Calculated properties

Formula, Space group, Case, Functional, Remark, Result
Cu, Fm-3m, "Zn-C pair (Zn on Cu's site and interstitial C), 108-site supercell, 4.02 Å apart, sharing 1 host neighbour, C beside 6 Cu", r²SCAN, not checked against measurements, pair binding energy (positive when binding is favorable) 0.006 eV
"single Pd atom on S-deficient freestanding monolayer 1T-HfS2, one S atom removed from the top surface", -, -, r2SCAN+rVV10, this method missed its lab check, "binding energy at the most stable site, relative to the free atom (positive = bound) 5.38 eV; energy of the transition state for crossing the sheet, with the free atom as zero -2.65 eV; energy relative to bulk Pd at its deepest site -0.94 eV; energy at the through-sheet saddle point with respect to bulk palladium 1.79 eV; energy relative to an adatom on the pristine sheet at its deepest site -1.70 eV; energy change from an adatom on the pristine sheet to the transition state for crossing the sheet 1.02 eV"
aluminum, "Fm-3m, no. 225", "substitutional-interstitial Ta-O pair (Ta on the Al site), 108-site supercell, 3.49 Å apart, sharing 2 host neighbours, O beside 4 Al", RPBE on rescaled r2SCAN geometries, "not checked against measurements; takes r2SCAN's k-mesh correction, which is too large for this functional; the interaction reaches far, so further shells and periodic images may matter; may not be converged with the k-mesh", pair binding energy (positive when binding is favorable) -0.017 eV
"one Ag atom on free-standing pristine monolayer 1H-MoS2, at 2% biaxial tension", -, -, rev-vdW-DF2 on r2SCAN+rVV10 geometries, the same calculation in r2SCAN+rVV10 missed its lab check, "binding energy at the most stable site, relative to the free atom (positive = bound) 0.56 eV; energy of the transition state for crossing the sheet, with the free atom as zero 4.15 eV"
lone zinc atom on a free-standing one-layer 1H-MoS2 membrane with one missing S atom in the top face, -, -, RPBE on r2SCAN+rVV10 geometries, the same calculation in r2SCAN+rVV10 missed its lab check, "binding energy at the most stable site, relative to the free atom (positive = bound) -0.01 eV; energy of the transition state for crossing the sheet, with the free atom as zero 4.93 eV; energy relative to an adatom on the pristine sheet at its deepest site -0.14 eV; energy change from an adatom on the pristine sheet to the transition state for crossing the sheet 4.78 eV"
one Mo atom on free-standing pristine monolayer 1T-ZrS2, -, -, rev-vdW-DF2 on r2SCAN+rVV10 geometries, the same calculation in r2SCAN+rVV10 missed its lab check; may not be converged, "binding energy at the most stable site, relative to the free atom (positive = bound) 4.62 eV; energy of the transition state for crossing the sheet, with the free atom as zero -2.26 eV"
single Sc atom on freestanding 1H-TaS2 monolayer with an S divacancy formed by removing the top and bottom S atoms of one column, -, -, RPBE on rev-vdW-DF2 geometries, the same calculation in r2SCAN+rVV10 missed its lab check, "binding energy at the most stable site, relative to the free atom (positive = bound) 5.30 eV; energy of the transition state for crossing the sheet, with the free atom as zero -2.61 eV; energy relative to an adatom on the pristine sheet at its deepest site 0.37 eV; energy change from an adatom on the pristine sheet to the transition state for crossing the sheet 3.06 eV"
single In adatom on a free-standing pristine 1T-PtSe2 monolayer, -, -, rev-vdW-DF2 on r2SCAN+rVV10 geometries, the same calculation in r2SCAN+rVV10 missed its lab check; may not be converged, "binding energy at the most stable site, relative to the free atom (positive = bound) 1.59 eV; energy of the transition state for crossing the sheet, with the free atom as zero 0.34 eV"
In adatom on substrate-free graphene with a V2 (divacancy) defect, -, -, rev-vdW-DF2 on r2SCAN+rVV10 geometries, the same calculation in r2SCAN+rVV10 missed its lab check, "binding energy at the most stable site, relative to the free atom (positive = bound) 1.72 eV; energy of the transition state for crossing the sheet, with the free atom as zero -1.05 eV; energy relative to an adatom on the pristine sheet at its deepest site -0.78 eV; energy change from an adatom on the pristine sheet to the transition state for crossing the sheet -0.11 eV"
isolated Hf atom on a suspended pristine 1H-MoSe2 monolayer, -, -, r2SCAN+rVV10, this method missed its lab check; a lower state that displaces an atom of the sheet isn't counted, "binding energy at the most stable site, relative to the free atom (positive = bound) 3.68 eV; energy relative to bulk Hf at its deepest site 3.01 eV"
Ga adatom on free-standing graphene with a 21.8° tilt grain boundary of pentagon-heptagon pairs, -, -, rev-vdW-DF2 on r2SCAN+rVV10 geometries, the same calculation in r2SCAN+rVV10 missed its lab check, "binding energy at the most stable site, relative to the free atom (positive = bound) 1.64 eV; energy of the transition state for crossing the sheet, with the free atom as zero 5.64 eV; energy relative to an adatom on the pristine sheet at its deepest site -0.63 eV; energy change from an adatom on the pristine sheet to the transition state for crossing the sheet 6.65 eV"
Ir adatom on a free-standing 1H-WS2 monolayer with a nearest-neighbour S divacancy in the top layer, -, -, r2SCAN+rVV10, this method missed its lab check, "binding energy at the most stable site, relative to the free atom (positive = bound) 5.79 eV; energy relative to bulk Ir at its deepest site 1.80 eV; energy relative to an adatom on the pristine sheet at its deepest site -2.98 eV"
isolated In atom on a suspended pristine 1H-MoSe2 monolayer, -, -, RPBE on r2SCAN+rVV10 geometries, the same calculation in r2SCAN+rVV10 missed its lab check, "binding energy at the most stable site, relative to the free atom (positive = bound) 0.48 eV; energy of the transition state for crossing the sheet, with the free atom as zero 4.76 eV"
"single K atom on Se-deficient freestanding monolayer 1T-HfSe2, one Se atom removed from the top surface", -, -, HSE06+rVV10 on r2SCAN+rVV10 geometries, the same calculation in r2SCAN+rVV10 missed its lab check; a site away from the opening is lower, "binding energy at the most stable site, relative to the free atom (positive = bound) 2.37 eV; energy relative to an adatom on the pristine sheet at its deepest site 0.19 eV"
one Hf atom on free-standing monolayer 1H-WS2 with two neighbouring empty S columns, -, -, rev-vdW-DF2 on r2SCAN+rVV10 geometries, the same calculation in r2SCAN+rVV10 missed its lab check, "binding energy at the most stable site, relative to the free atom (positive = bound) 6.34 eV; energy of the transition state for crossing the sheet, with the free atom as zero -2.83 eV; energy relative to an adatom on the pristine sheet at its deepest site -4.32 eV; energy change from an adatom on the pristine sheet to the transition state for crossing the sheet -0.81 eV"
isolated Li atom on a suspended pristine 1H-MoSe2 monolayer, -, -, r2SCAN+rVV10, this method missed its lab check, "binding energy at the most stable site, relative to the free atom (positive = bound) 1.60 eV; energy of the transition state for crossing the sheet, with the free atom as zero 1.14 eV; energy relative to bulk Li at its deepest site 0.02 eV; energy at the through-sheet saddle point with respect to bulk lithium 2.76 eV"